compound  symmetry  functional  atomic volume [Å³/atom]
cubic Cd26AgSe26At  F-43m  HSEsol  28.3
RbCu2PaS4  C2/m  HSE06  24.6
triclinic Ir2Ba7O13  P1  r2SCAN  18.3
hexagonal Ti16Ge5N12  P-6m2  PBEsol  11.1